First-principles data

Q: What does r2SCAN-L give for paolovite (SnPd2)?
A: The density of states within about 0.4 eV of the Fermi energy is 0.348 states/eV per atom.

Task: estimate the PBEsol result for aluminum substituting for indium (site 1 of 3) in ordered In0.75Ga0.25P0.5Sb0.5 [Pm] (1 in 12).
Answer: density of states within about 0.4 eV of the Fermi energy 0.122 states/eV per atom

Task: estimate the PBEsol result for the neutral cobalt vacancy (site 2 of 3) in Co5Fe11 [P4/mmm] (32-atom cell).
Answer: density of states within about 0.4 eV of the Fermi energy 0.710 states/eV per atom, spin polarisation near the Fermi level -5.28 %, net spin magnetic moment per cell 70.46 μB and largest local spin magnetic moment μ_spin 2.693 μB

Task: estimate the optB88-vdW result for lanthanum substituting for hafnium (site 2 of 2) in SnTaHf2S8 [P3m1] (1 in 8).
Answer: density of states within about 0.4 eV of the Fermi energy 0.276 states/eV per atom

Task: estimate the r2SCAN result for BiAgSTe [P4/nmm].
Answer: density of states within about 0.4 eV of the Fermi energy 0.222 states/eV per atom

Task: estimate the r2SCAN result for barium substituting for strontium (next to 6 P and 8 Pd) in Pd3Sr2P3 [Immm] (1 in 8).
Answer: density of states within about 0.4 eV of the Fermi energy 0.346 states/eV per atom

Q: What does r2SCAN+SOC give for silicon substituting for germanium in In4La3Ge [I4/mcm] (1 in 4)?
A: The density of states within about 0.4 eV of the Fermi energy is 0.613 states/eV per atom.

Task: estimate the r2SCAN result for Ca6Pt5Au [Immm].
Answer: density of states within about 0.4 eV of the Fermi energy 0.214 states/eV per atom

Task: estimate the HSE12s result for Rh4Co6NiRu [P-1] (remark: doubtful: the cell isn't fully relaxed).
Answer: density of states within about 0.4 eV of the Fermi energy 0.311 states/eV per atom, spin polarisation near the Fermi level -23.78 % and largest local spin magnetic moment μ_spin 2.528 μB

Q: What does r2SCAN give for MoUC2 [Pnma]?
A: The density of states within about 0.4 eV of the Fermi energy is 0.937 states/eV per atom.

Task: estimate the r2SCAN-L result for the neutral silver vacancy in CuAg4 [C2/m] (30-atom cell).
Answer: density of states within about 0.4 eV of the Fermi energy 0.277 states/eV per atom

Task: estimate the HISS result for palladium substituting for platinum in AlGaPt2Sr [I-4m2] (1 in 10).
Answer: density of states within about 0.4 eV of the Fermi energy 0.365 states/eV per atom

Task: estimate the HSE12s result for indium substituting for magnesium (13-fold site) in Ag4YMg6 [P-6m2] (1 in 18).
Answer: density of states within about 0.4 eV of the Fermi energy 0.384 states/eV per atom

Task: estimate the LDA result for the neutral nickel vacancy (site 3 of 4) in Ni9TiSb2 [P4/mmm] (48-atom cell).
Answer: density of states within about 0.4 eV of the Fermi energy 0.670 states/eV per atom

Task: estimate the HSE06 result for the neutral antimony vacancy (site 1 of 2) in Sc6AsP2Sb3 [C2/m] (36-atom cell).
Answer: density of states within about 0.4 eV of the Fermi energy 0.240 states/eV per atom

Q: What does r2SCAN give for the neutral oxygen vacancy in Ga2Y4O [I4/mmm] (35-atom cell)?
A: The density of states within about 0.4 eV of the Fermi energy is 0.458 states/eV per atom.

Q: What does PBEsol give for the neutral oxygen vacancy in Cu6CaO8 [Fm-3m] (30-atom cell)?
A: The density of states within about 0.4 eV of the Fermi energy is 0.500 states/eV per atom.

Q: What does HSE06 give for Ru3TaSi2 [P4/mmm] (remark: doubtful: the average over energy may be far from the value at the Fermi level itself, and can even change the other way)?
A: The density of states within about 0.4 eV of the Fermi energy is 0.420 states/eV per atom.

Task: estimate the PBEsol result for Nb5WGa2 [P-4m2].
Answer: density of states within about 0.4 eV of the Fermi energy 1.131 states/eV per atom and mixing energy relative to W3Ga and Nb3Ga in the Pm-3n structure 3.771 meV atom⁻¹

Task: estimate the BEEF-vdW result for PtY2Si3 [P6/mmm].
Answer: density of states within about 0.4 eV of the Fermi energy 0.339 states/eV per atom

Task: estimate the PBEsol result for a neutral aluminum-on-platinum antisite defect in AlPt2Co [P4/mmm] (32-atom cell).
Answer: density of states within about 0.4 eV of the Fermi energy 1.016 states/eV per atom, spin polarisation near the Fermi level -58.32 %, net spin magnetic moment per cell 11.97 μB and largest local spin magnetic moment μ_spin 1.345 μB

Task: estimate the TASK result for GeSi3C3Sn [P1].
Answer: density of states within about 0.4 eV of the Fermi energy 0.102 states/eV per atom

Q: What does r2SCAN give for cadmium selenide [Fm-3m]?
A: The density of states within about 0.4 eV of the Fermi energy is 0.266 states/eV per atom.

Q: What does PBEsol give for platinum substituting for gold in Au2Nb3 [I4/mmm] (1 in 10)?
A: The density of states within about 0.4 eV of the Fermi energy is 0.684 states/eV per atom.